Calculated properties

Q: What does HSE06 ΔSCF on r2SCAN+rVV10 geometries give for a C atom (in C2H6N; bonded to 3 H and N; C-N 1.42 Å) of reacted W(NtBu)2(NMe2)2 (split into C10H24N3W (on Al and N) and C2H6N (on Al)) on bare AlN(10-10) (coverage 0.59 per nm²) (remark: its lab check passed, but had no case like this; other products may be lower)?
A: The C 1s BE (vs. E$_{vac}$ of the adsorbate-free surface, one-point calibration to experiment) is 290.55 eV.

Task: estimate the r2SCAN+rVV10 result for a single Rh adatom on Ni(100) (remark: this method missed its lab check on barriers).
Answer: minimum activation energy for surface diffusion by hopping 0.900 eV and activation energy for adatom exchange with a surface atom 1.155 eV